DFT results

DFT (r2SCAN) run on BaOsF6 (R-3m) finished: maximum local spin moment = 1.210 Bohr magnetons
LDA+U run on NiMn2O8 (P-3), sheet, 1L finished: maximum local spin moment = 1.657 Bohr magnetons